Simulation summary

Hf$_{4}$InNb$_{4}$Zn [Cmmm, no. 65] was studied in rev-vdW-DF2, where its volume equals 19.6 Å³/atom.